We ran r2SCAN meta-GGA on Sr₂Pd₃As₅ (Ibam, #72) and found that its density of states at the Fermi level is 0.43 per eV per atom. We ran r2SCAN meta-GGA on PdVS₂ (R3m, #160) and found that its ΔE_f is -0.8 eV/atom.